| crystal | symmetry | case | theory | remark | result |
|---|---|---|---|---|---|
| aqueous cleavage of the Ge-O bond of GeH(GeH3)2-OH (a cluster model of germanium) by HF with H3O⁺ | - | 3 further explicit waters, etchant at 1 mol/L, its parts already together, associative path | r2SCAN-D4/SMD//B3LYP-D4 | this method missed its lab check; no saddle was found, so a constrained structure stands in for it | Gibbs energy of the Ge–O cleavage transition state (TS2) at 25 °C measured from the reactants at infinite separation 18.6 kJ mol⁻¹ |
| low-density a-InGaZnO4 model with ρ = 4.75 g·cm⁻³ | - | O atom (bonded to 1 In, 1 Ga and 1 Zn; 2.81 Å from the defect) at interstitial H (charge -1; as H on metal; nearest metals Zn at 1.6 Å, Zn at 1.7 Å, Ga at 3.7 Å, In at 3.8 Å and Zn at 3.9 Å) | HSE06 on r2SCAN geometries | such values missed their lab check; a learned potential made the glass; usually not the lowest form at this charge; includes a lasting rearrangement of the glass | ¹⁷O quadrupolar coupling constant C_Q 4.97 MHz |
| W-doped Σ9 (114)[1-10] symmetric tilt grain boundary in bcc Mo | - | substituting for Mo, 1.19 solute atoms per nm² | DFT-r2SCAN | the solute's site lies off the boundary plane | minimum W-Mo distance 2.69 Å; Bader charge on the tungsten solute -0.12 e; grain boundary expansion relative to the clean boundary, measured along the boundary normal 0.00 Å |
| NbLiO3 | R3c | LiNbO3-type structure, in shear on (01-12) along [0-111], other stresses relaxed | DFT-r2SCAN | - | E_strain at shear strain γ = 1.4% 0.5 meV/atom; E_strain at shear strain γ = 3.5% 3.3 meV/atom; E_strain at shear strain γ = 7% 12.9 meV/atom; E_strain at shear strain γ = 10.5% 28.7 meV/atom; E_strain at shear strain γ = 14% 49.8 meV/atom; E_strain at shear strain γ = 15.8% 61.7 meV/atom |
| reaction AlH(N(CH3)2)* → Al(N(CH3)2)* + H* on Al-terminated γ-TiAl(110) | - | - | RPBE//rev-vdW-DF2 | no saddle, as the path falls straight to the products | ΔE_max of the proposed path vs. adsorbed reactant 0.40 eV |
| an isolated pair of neutral S and Ge atoms | - | lowest electronic state found, head-on collision, by centre-of-mass energy | scalar-relativistic LDA | not checked against measurements | distance of closest approach r0 at E = 1 eV 1.504 Å; distance of closest approach r0 at E = 3 eV 1.464 Å; distance of closest approach r0 at E = 10 eV 1.361 Å; distance of closest approach r0 at E = 30 eV 1.193 Å; distance of closest approach r0 at E = 100 eV 0.937 Å; distance of closest approach r0 at E = 300 eV 0.708 Å |
| MgO | - | N_O, neutral, 1 unpaired electron, 1e20 defects/cm³ | PBEsol (partly with r2SCAN force constants) + T-matrix and Boltzmann transport | the same calculation in r2SCAN missed its lab check; leaves out scattering by the defect's spin or reorientation; the change in the bonds probably reaches beyond the atoms calculated; sensitive to a small gap between the defect's levels | phonon thermal conductivity at 300 K with the defect's mass mismatch but unchanged force constants 54.1 W m⁻¹ K⁻¹; lattice thermal conductivity at 300 K with defect scattering from force-constant changes only 45.7 W m⁻¹ K⁻¹ |
| Si(001)–HfSiO4 interface | - | O atom (bonded to 3 Hf at 2.02 to 2.33 Å; 2.8 Å into the amorphous HfSiO4 from the interface) in a stack | PBEsol ΔSCF on HSE06 geometries | atoms' shifts narrowly missed their lab check; one small model of the interface | O 1s binding energy shift relative to the average inside the amorphous HfSiO4 -1.00 eV; O 1s XPS shift (initial-state part, referenced to the average peak position inside the amorphous HfSiO4 film) -0.19 eV; core-hole screening contribution to the O 1s shift with respect to the average line in the interior of the amorphous HfSiO4 -0.81 eV |
| hydroxylated m-ZrO2(-111), bridging OH coverage 4.5 nm⁻² | - | reaction O-H* + Ru(tmm)(CO)3 → O-Ru(CO)3(tmm·H)* (Ru(tmm)(CO)3 = tricarbonyl(trimethylenemethane)ruthenium) at a full inhibitor layer of acetylacetone (enol) (bound by Hacac + OH* → C5H7O2* + H2O; 3.0 per nm²), 1.33 nm² cell, gas at 10 Pa | transition-state theory on rev-vdW-DF2//r2SCAN+rVV10 | not checked against measurements; from a constrained structure, not a true saddle; with estimated vibrations | Arrhenius activation energy of the reaction from the adsorbed state at 250 °C 3.55 eV; log10 of the first-order rate constant for reaction of the adsorbed species, in s⁻¹, at 250 °C -20.9; log10 of the reaction probability at 250 °C -35.5 |
| the aqueous cleavage of the Si-Si bond of SiH2(OH)-SiH2SiH3 (a cluster model of silicon) by F⁻ | - | 3 further explicit waters, etchant at 1 mol/L, associative path | ωB97M-V/SMD//B3LYP-D4 | this method missed its lab check | electronic energy ΔE of the product complex referenced to the free reactants -126.6 kJ mol⁻¹ |
| amorphous ternary oxide containing gallium and zinc in a mole ratio of 1 to 5 | - | O atom (bonded to 1 Ga and 2 Zn at 1.81 to 1.99 Å), defect-free, quenched sample 2 | LAK on r2SCAN geometries | such values missed their lab check; a learned potential made the glass | ¹⁷O quadrupolar coupling constant C_Q 3.21 MHz |
| Q³ α-cristobalite SiO2(101) surface (4.9 SiOH nm⁻²) | - | band of the O-H stretch of hydrogen-bonded OH bonded to Hf and Si (one mode per cell) at the reacting site before the step O-HfCl3* + H2S → O-HfCl2(SH)* + HCl (earlier: HfCl4 binds at O-H and loses Cl as HCl), 1.6 nm² cell | r2SCAN+rVV10 | such values missed their lab check in r2SCAN+rVV10 | harmonic frequency ω 3537 1/cm; harmonic vibrational frequency upon H-to-D isotopic substitution 2576 1/cm |
| CH3CHNHCH3 adsorbed at the Ni-terminated (100) face of δ-Ni2Si, with axes b < a < c | - | - | rev-vdW-DF2 | - | shortest C–Si bond length between adsorbate and surface 1.98 Å; shortest N–Ni bond length between adsorbate and surface 1.98 Å; C-C bond length of the adsorbed species 1.52 Å; largest C-N bond length inside the adsorbate 1.50 Å |
| gas-phase dissociative ionization e⁻ + AlCl2(hfac) → AlCl2⁺ + hfac + 2 e⁻ | - | hfac: hexafluoroacetylacetonato | r2SCAN-D4//ωB97X-D3(BJ) | not checked against measurements | reaction threshold energy from thermochemistry at 0 K 13.75 eV |
| dimer-reconstructed Ge(100)-(2×1) surface with each dimer atom capped by one Cl | - | etch step Cl2(g) → Cl (held as an anion, near the surface but with no covalent bond to it) + Cl (on the site's own Ge and its neighbour Ge), with the surface's Ge-Ge parted (the first reaction of Cl2 near the Ge-Ge back bond of (*Ge)2(*GeCl)GeCl), 1.28 nm² cell | rev-vdW-DF2//r2SCAN+rVV10 | r2SCAN+rVV10 missed its lab check on barriers; another bond may react more easily; the saddle covers only part of the step | forward activation barrier starting from the adsorbed reactant 0.31 eV; TS energy relative to separated reactants 0.14 eV; reverse reaction barrier 0.33 eV; largest cumulative energy rise between any state and a later one on the reaction pathway 0.31 eV |
| [La(OH)4(H2O)]⁻(aq) | - | distorted trigonal bipyramidal, singlet | B3LYP-D4/C-PCM with no outer waters | - | minimum lanthanum–oxygen bond length to an OH ligand 2.392 Å; length of the longest lanthanum–hydroxide bond 2.404 Å; La–O(H2O) bond length 2.774 Å |
| amorphous mixed oxide of indium, gallium and zinc in the atomic proportions 1:2:1 | - | O atom (bonded to 1 In and 2 Ga; 3.41 Å from the defect) at an O vacancy holding one H (charge -1; as H on metal; the missing O was bonded to 1 In, 2 Ga and 1 Zn; nearest metals Zn at 1.8 Å, In at 2.2 Å, Ga at 2.4 Å, Ga at 3.1 Å and Zn at 3.4 Å) | DFT-r2SCAN | such values missed their lab check; a learned potential made the glass; it may ionize in a larger cell; metals trap two of the electrons, and in HSE06 such forms are almost never as stable as charge +1 | ¹⁷O quadrupolar coupling constant C_Q 5.11 MHz; ηQ 0.47 |
| the reaction CHNH2* → CHNH* + H* on Si-terminated hexagonal MoSi2(10-11) | - | - | rev-vdW-DF2 | - | transition-state N–H bond length for the bond being broken 1.43 Å; magnitude of the imaginary frequency at the transition state in the rigid-slab approximation 1199 1/cm; net QTAIM charge on the adsorbate in the transition state -1.57 e; E_ZPE(TS) − E_ZPE(IS) -0.22 eV |
| Ru (0001), bare | - | reaction Ru(EtCp)2 → C14H17Ru* + H* (by C-H scission; Ru(EtCp)2 = bis(ethylcyclopentadienyl)ruthenium) at a full inhibitor layer of benzotriazole (bound by benzotriazole → C6H5N3*; 1.9 per nm²), 1.57 nm² cell, gas at 10 Pa | transition-state theory on rev-vdW-DF2//r2SCAN+rVV10 | not checked against measurements; assumes that the H is carried off; with estimated vibrations | lg(r_net / s⁻¹) per site, competing pathways excluded, T = 150 °C 4.2; lg(r_net / s⁻¹) per site, competing pathways excluded, T = 250 °C 3.9; lg(r_net / s⁻¹) per site, competing pathways excluded, T = 350 °C 3.3 |
| single Cu atom adsorbed on Ag(111) | - | unreacted with the surface | RPBE | the same calculation in r2SCAN+rVV10 missed its lab check | −E_ads, relative to the free atom (positive for stable adsorption) 1.95 eV |
| Si0.5Ge0.5(100) 2×1 with a single F bonded to each dimer atom | - | etch step (*Si)SiF3 + HF(g) → *SiH + SiF4(g) (HF breaking the last Si-Si back bond; once the site has reacted with 2 F2), at a site where one Si atom starts bonded to F at 1.56, F at 1.59, F at 1.60, Si at 2.34 Å, 1.22 nm² cell | HSE06-D3(BJ)//r2SCAN+rVV10 | not checked against measurements; one random arrangement of the alloy | reactant adsorption energy before reaction (negative means binding) -0.41 eV; ΔE_rxn (separated reactants → separated products) -1.29 eV |
| monoclinic Ga2O3 | - | Fe_Ga, charge +1, spin 2, on the Ga site with 6 O at a mean 2.00 Å, about C1 symmetry, nucleus: O with 3 Ga at 1.86 to 2.04 Å and 1 Fe at 2.16 Å, 2.16 Å from the atom with the most spin | DFT-HSE06 | the ground state is unsure | smallest-magnitude principal value of the ¹⁷O hyperfine tensor -8.18 MHz; ¹⁷O A-tensor eigenvalue of intermediate magnitude -8.28 MHz; ¹⁷O principal hyperfine coupling constant (largest in magnitude) -20.4 MHz; core spin-polarisation contribution to A_iso(¹⁷O) 2.92 MHz |
| C2H4(ads) → 2 CH2(ads) on RuAl(100) with Al termination | - | - | harmonic transition-state theory on RPBE//rev-vdW-DF2 | - | log10(k1/s⁻¹), forward step, T = 200 °C -9.2; log10(k1/s⁻¹), forward step, T = 300 °C -5.2; log10(k1/s⁻¹), forward step, T = 400 °C -2.4; lg(k_rev/s⁻¹) at 300 °C, site-normalised, unit coverages 0.6; log10 of the reactive uptake coefficient per gas-surface collision at T = 300 °C -17.6 |
| reaction Ir(MeCp)(chd)* → Ir(MeCp)* + chd* on Ir(211) | - | chd: 1,3-cyclohexadiene | optB88-vdW//rev-vdW-DF2 | this method puts whole depositions too far uphill | surface reaction energy ΔE, each adsorbate in its own cell -1.51 eV |
| aqueous conversion of [Ti(C2H5NO2)(OH)3(H2O)2]⁺ (distorted octahedral, singlet, ligand bound by 1 carboxyl O, protonated at amine N) to [TiO(C2H5NO2)(OH)(H2O)2]⁺ (square pyramidal, singlet, ligand bound by 1 carboxyl O, protonated at amine N) | - | balanced by liquid water; ligand, in any protonation state: glycinate | r2SCAN-D4/SMD//B3LYP-D4 with no outer waters | not checked against measurements | standard Gibbs energy change (ΔG°, 25 °C) 12.7 kJ mol⁻¹ |
| Si | - | (Ga_Si + Al_Si) complex, in its lowest form at each charge | DFT-HSE06 | the pair may not be bound | (-1/-2) charge transition level above the VBM at -1.5% hydrostatic volume change 0.956 eV; (-1/-2) charge transition level above the VBM at +1.5% hydrostatic volume change 0.967 eV; defect level (-1/-2) above Ev with -2% biaxial strain in the (001) plane, in the energetically preferred orientation 0.879 eV; Fermi level above EV at which the stable charge state changes between -1 and -2, for the lowest-energy defect orientation at -1% strain under uniaxial stress along [110] 0.916 eV; Fermi level above EV at which the stable charge state changes between -1 and -2, for the lowest-energy defect orientation at +1% strain under uniaxial stress along [110] 0.948 eV |
| Cu(s) | Fm-3m | etch reaction Cu(s) + HCl(g) + NH3(g) → CuCl(NH3)(g) + 0.5 H2(g) | r2SCAN+rVV10 | - | ΔE_rxn per atom removed (overall reaction) 0.38 eV |
| beta-Si3N4 | P63/m | Ge on Si's site next to interstitial H, charge -1, Cs symmetry | DFT-r2SCAN | - | H–N bond length at the defect 1.011 Å; d(H···N) from the defect H to the closest acceptor it faces 2.276 Å; total spin magnetic moment 0 μB |
| dissociative electron capture by gaseous CuCl(NH3) to give Cu(NH3)⁻ and atomic chlorine | - | - | B2GP-PLYP-D3(BJ)//ωB97X-D3(BJ) | not checked against measurements | reaction threshold energy from thermochemistry at 0 K 4.68 eV |
| gaseous TaCl3(OEt)⁻ | - | singlet, anion of: trichloro(ethoxo)tantalum | ωB97X-D3(BJ) | - | length of the shortest bond between central Ta and ligand Cl 2.366 Å; max. central atom-ligand distance d(Ta-Cl) 2.397 Å; R_Ta–O 1.885 Å; smallest Cl–Ta–Cl bond angle 88 deg; widest angle at tantalum between two Ta–Cl bonds 178 deg; minimum Cl-Ta-O angle 87 deg |
| adlayer of Cp on Mo/N-terminated β-Mo2N(001) | - | 1.08 nm² cell | r2SCAN+rVV10//rev-vdW-DF2 | not checked against measurements; a forced packing, past saturation; the program warned about an electronic state | integral formation energy per adsorbate at 5.6 nm⁻², CH4(g)/H2(g) references 6.03 eV |
| amorphous Ta2O5 with 4.7 OH per nm² | - | reaction O-H* + Ru(EtCp)2 → O-Ru(EtCp)* + EtCpH (Ru(EtCp)2 = bis(ethylcyclopentadienyl)ruthenium) at a full inhibitor layer of butanethiol (bound by BuSH + OH* → C4H9S* + H2O; 3.1 per nm²), 1.27 nm² cell | HSE06-D3(BJ)//r2SCAN+rVV10 | not checked against measurements; from a constrained structure, not a true saddle; one patch of a glass that a learned potential made; the slab has a lower form | TS energy relative to separated reactants 0.72 eV; ETS − EIS, with the adsorbed state as initial state (IS) 1.59 eV; shift of the transition-state energy by the inhibitor, inhibited less uninhibited surface, each at its best site 0.62 eV |